First-principles data

## IrRhZnGa (F-43m, no. 216)
DFT (PBEsol) results
E_f: -0.49 eV/atom

## ScAg3 (P4/nmm)
DFT (PBEsol) results
calculated bandgap energy: 0.00 eV

## CdBiAsO5 (P-1, no. 2)
DFT-LDA results
calculated bandgap energy: 3.14 eV

## VMo3S7Se (Cm, no. 8), lattice fixed to that of TaMo3S7Se
r2SCAN+D3(BJ) results
mean nearest-neighbour distance: 2.397 Å
mean V-site bond distance (CN = 6): 2.362 Å